Computed values

Compound & Case & Method & Remark & out-of-plane internal field E_int in the film (positive if parallel to the polarization) [MV/cm] \\
\hline
short-circuited CoSi₂/o-Hf₀.₅Zr₀.₅O₂/CoSi₂ heterostructure (polar Pca2_1 phase, Si-terminated electrodes, all layers (001)-oriented) & 8 cation planes thick, ordered alloy, fluorite-type CoSi2 strained to fit the film, abrupt single-domain model, polarization counted from cubic fluorite, with 1 O added for each outermost cation at its top interface, polarized away from the top interface & LDA on r²SCAN+rVV10 geometries & not checked against measurements; the electrode is strained by up to 5.1% & 0.3 \\